Computed values

Calculations on the band of the bend of GeH bonded to Ge and two Si (2 modes per cell) at the reacting site after the step SiH3CH3(g) → SiH2CH3* + H* (at two bonded surface atoms (bare Ge and bare Ge)) on otherwise H-covered Si(110) (1.3 nm² cell) with DFT (PBEsol) (remark: not checked against measurements; the product may have lower forms; rough, from few k-points) yield an infrared intensity (per cell, summed over both in-plane directions) of 550 km/mol.

Calculations on an O atom (bonded to H and C) of intact adsorbed HCOOH on adsorbate-free Cu(100) (surface coverage 0.99 nm⁻²) with r²SCAN ΔSCF on r²SCAN+rVV10 geometries yield a core-level O 1s binding energy (from the Fermi level, calibrated to one measured line) of 533.75 eV.